DFT results

trigonal Ta3CrGa2C2 (space group P3m1); DFT-r2SCAN; electrons per atom (filled shells, Ga 4p) 2.2; band centre from the Fermi level (filled shells, Ga 4p) -3.46 eV; electrons per atom (filled shells, C 2p) 3.3; band centre from the Fermi level (filled shells, C 2p) -5.11 eV
Pd2Te3 (space group Cmcm); r²SCAN+rVV10; electrons per atom (filled shells, Pd 4d) 9.3; band centre from the valence band top (filled shells, Pd 4d) -2.67 eV; electrons per atom (filled shells, Te 5s) 1.8; band centre from the valence band top (filled shells, Te 5s) -11.40 eV; electrons per atom (filled shells, Te 5p) 4.1; band centre from the valence band top (filled shells, Te 5p) -3.06 eV
C12H19NNiSi (space group P-1); r²SCAN+rVV10; electrons per atom (filled shells, Si 3p) 1.9; band centre from the valence band top (filled shells, Si 3p) -3.12 eV; electrons per atom (filled shells, C 2p) 3.0; band centre from the valence band top (filled shells, C 2p) -5.26 eV
orthorhombic CaAu2Ga4 (space group Pnma); DFT-r2SCAN; electrons per atom (filled shells, Au 5d) 9.5; band centre from the Fermi level (filled shells, Au 5d) -5.50 eV; electrons per atom (filled shells, Ga 4s) 1.3; band centre from the Fermi level (filled shells, Ga 4s) -6.33 eV; electrons per atom (filled shells, Ga 4p) 2.3; band centre from the Fermi level (filled shells, Ga 4p) -3.48 eV
tetragonal Co3Ni12Al (space group P4/mmm); DFT-r2SCAN; electrons per atom (filled shells, Co 3d) 7.7; band centre from the Fermi level (filled shells, Co 3d) -3.09 eV; electrons per atom (filled shells, Ni 3d) 8.8; band centre from the Fermi level (filled shells, Ni 3d) -2.40 eV; electrons per atom (filled shells, Al 3p) 2.5; band centre from the Fermi level (filled shells, Al 3p) -4.46 eV
tetragonal ScTaVO6 (space group P4_2nm); r²SCAN+U; electrons per atom (filled shells, O 2p) 4.9; band centre from the valence band top (filled shells, O 2p) -3.40 eV
monoclinic Y2PtGa3 (space group Cm); DFT-r2SCAN; electrons per atom (filled shells, Y 4d) 2.0; band centre from the Fermi level (filled shells, Y 4d) -2.49 eV; electrons per atom (filled shells, Pt 5d) 8.9; band centre from the Fermi level (filled shells, Pt 5d) -3.53 eV; electrons per atom (filled shells, Ga 4s) 1.1; band centre from the Fermi level (filled shells, Ga 4s) -6.83 eV
Li15Ge4 (space group I-43d); DFT-r2SCAN; electrons per atom (filled shells, Ge 4s) 1.6; band centre from the Fermi level (filled shells, Ge 4s) -7.60 eV; electrons per atom (filled shells, Ge 4p) 4.2; band centre from the Fermi level (filled shells, Ge 4p) -1.21 eV
orthorhombic Ba5In2Bi6 (space group Pbam); r²SCAN+rVV10; electrons per atom (filled shells, Ba 5p) 6.0; band centre from the Fermi level (filled shells, Ba 5p) -13.89 eV; electrons per atom (filled shells, In 5s) 1.2; band centre from the Fermi level (filled shells, In 5s) -5.55 eV; electrons per atom (filled shells, In 5p) 2.0; electrons per atom (filled shells, Bi 6s) 1.8
Pd16Se7 (space group I-43m); DFT-r2SCAN; electrons per atom (filled shells, Pd 4d) 9.2; band centre from the Fermi level (filled shells, Pd 4d) -2.49 eV; electrons per atom (filled shells, Se 4p) 4.3; band centre from the Fermi level (filled shells, Se 4p) -4.52 eV
rhombohedral Ca4HfNb3N8 (space group R-3m); DFT-r2SCAN; electrons per atom (filled shells, Hf 5d) 2.1; band centre from the Fermi level (filled shells, Hf 5d) -4.68 eV; electrons per atom (filled shells, Nb 4d) 3.1; band centre from the Fermi level (filled shells, Nb 4d) -4.46 eV; electrons per atom (filled shells, N 2p) 4.4; band centre from the Fermi level (filled shells, N 2p) -4.25 eV
BaSn6Bi2 (space group C2/m); r²SCAN+rVV10; electrons per atom (filled shells, Ba 5p) 6.0; band centre from the Fermi level (filled shells, Ba 5p) -14.08 eV; electrons per atom (filled shells, Sn 5s) 1.6; band centre from the Fermi level (filled shells, Sn 5s) -7.10 eV; electrons per atom (filled shells, Sn 5p) 2.6; band centre from the Fermi level (filled shells, Sn 5p) -2.98 eV